DFT results

Nb$_6$MoMn (#139), (100) slab, Nb$_6$MoMn-terminated, with Nb$_6$MoMn beneath by r2SCAN -> vacuum work function 4.45 eV
tetragonal Bi₂ZnSr(001) (I4/mmm, #139), terminated by half a layer of Sr over Bi by r²SCAN+rVV10 -> vacuum work function 2.85 eV
1T-lithium vanadium disulfide, (0001) slab, terminated by a half-occupied layer of Li, with S beneath by r2SCAN -> vacuum work function 2.70 eV
PdPb$_2$ (#140), (101) slab, Pb-terminated, with Pd beneath by r2SCAN -> vacuum work function 3.99 eV
Ca$_2$FeRhO$_6$ (#2), (010) slab, terminated by CaO (out of CaO$_2$), with O, Fe, O, CaO$_2$ and Rh beneath by r2SCAN -> vacuum work function 4.46 eV
Sr$_3$Cd$_8$Ge$_4$ (#139), (116) slab, CdGe$_2$-terminated, with Sr$_3$Cd$_6$ beneath by r2SCAN -> vacuum work function 3.92 eV
YNi$_2$Si$_2$ (#139), (101) slab, Y-terminated, with Ni beneath by r2SCAN -> vacuum work function 2.41 eV
CmPt2 (Fd-3m), (311) surface, ending in Cm over 3 Pt by r2SCAN -> vacuum work function 3.76 eV
Li2PtIn (F-43m), (100) surface, ending in half a plane of LiIn over LiPt by r2SCAN -> vacuum work function 3.43 eV
Zr5Pb3Se (P63/mcm), (10-10) surface, ending in ZrPbSe over Zr by r2SCAN -> vacuum work function 4.10 eV
Ag$_2$CuGeS$_4$ (#82), (110) slab, terminated by a half-occupied layer of AgCu, with S beneath by r2SCAN -> vacuum work function 6.15 eV
Hf$_3$Zr$_3$GaSb$_2$ (#189), (11-20) slab, terminated by 2 Hf, with GaSb$_2$ beneath by r2SCAN -> vacuum work function 3.31 eV